Formula & Space group & Method & Remark & Result \\
\hline
NiIn(BO3)2 & P-1 & r2SCAN+U shifted to the HSE06 gap & - & long-wavelength refractive index 2.22; ε_∞ 4.91; refractive index at a wavelength of 589 nm 2.67; long-wavelength birefringence 0.611; refractive-index anisotropy at 589 nm 1.041; direct optical absorption onset E_onset at 1 μm⁻¹ 2.13 eV \\
Ni2SnSb & P-6m2 & r²SCAN & - & V_zz at the Ni nucleus -2.78 ×10²¹ V/m²; asymmetry parameter η of the Ni EFG tensor 0.00; magnitude of the Ni quadrupole coupling constant 10.9 MHz; Ni NQR frequency ν_NQR (highest line) 5.45 MHz; V_zz at the Sn nucleus 10.6 ×10²¹ V/m²; asymmetry parameter η of the Sn EFG tensor 0.00 \\
Rb2KPuBr6 & P21/c & r2SCAN+rVV10 & - & E_form -2.0 eV/atom \\
CaC2-type lanthanum dicarbide & - & r²SCAN & - & plasma frequency ω_p 5.62 eV; square root of the mean-square Fermi velocity 7.92 ×10⁵ m/s; ρ_0λ product 12.9 ×10⁻¹⁶ Ω m²; smallest intraband plasma frequency 5.25 eV; highest plasma frequency ω_p in any direction 6.31 eV; product of bulk resistivity and mean free path (ρ_0λ) along the optimal axis 10.4 ×10⁻¹⁶ Ω m² \\
SmCoSb3 & Pbcm & r²SCAN & 4f levels left out & DOS at E_F with SOC 0.42 per eV per atom \\
cobalt indate (CoIn2O4) & Fd-3m & r2SCAN+U & - & K_0 157 GPa \\
Ca4MgGa2 & R-3m & r²SCAN & - & modulus of rigidity (G) 14.2 GPa; elastic modulus 37.0 GPa; Poisson's ratio σ 0.30; density 2.68 g cm⁻³; hydrostatic bulk modulus 31.2 GPa; Ranganathan–Ostoja-Starzewski anisotropy index 3.2 \\
Rb3LaCl6 & R-3 & r2SCAN+rVV10 & - & minimum lanthanum–chlorine bond distance d_min 2.78 Å; minimum rubidium–chlorine bond distance d_min 3.20 Å \\
LiAlF4 & P21/c & HSE06 & - & calculated band-gap energy 10.2 eV \\
C14H13N5O2S & P-1 & r2SCAN + SOC & - & VB spin splitting 0.00 meV; valence-band spin-splitting strength α_v 0.00 eV Å; CB spin splitting 0.00 meV; linear spin-splitting coefficient of the conduction band 0.00 eV Å \\
NbGaAl & Cmcm & r²SCAN & - & E_form -0.4 eV/atom \\
CsMnTe2 & C2/m & r2SCAN+rVV10 & - & magnitude of the Mn quadrupole coupling constant 8.93 MHz; Mn NQR frequency ν_NQR (highest line) 2.58 MHz \\
Cu6Zn2Ge & P-1 & r²SCAN & - & stiffness coefficient c45 5.4 GPa; stiffness coefficient c46 26.0 GPa; stiffness coefficient c56 -0.9 GPa \\
matlockite-type calcium bromide fluoride & - & r2SCAN+rVV10 & - & minimum calcium–fluorine bond distance d_min 2.33 Å; minimum calcium–bromine bond distance d_min 3.04 Å \\
AgIn4SbSe8 & R3m & r2SCAN+rVV10 & - & K_0 60 GPa \\
La2Cu2AsO2S & P4mm & r²SCAN & - & magnitude of the As quadrupole coupling constant 98.4 MHz; As NQR frequency ν_NQR (highest line) 49.2 MHz; V_zz at the O nucleus 0.88 ×10²¹ V/m²; asymmetry parameter η of the O EFG tensor 0.09; magnitude of the O quadrupole coupling constant 0.546 MHz; O NQR frequency ν_NQR (highest line) 0.164 MHz \\